DFT results

Cu2MgSiS4 [Pmn21], Al_i by the study of a defect (r²SCAN, against HSE06's band edges) → defect formation energy (DFE) with EF at the center of the band gap, under defect-favoring growth conditions 5.40 eV, interstitial E_f at EF = Eg/2 (elemental chemical potential) 3.26 eV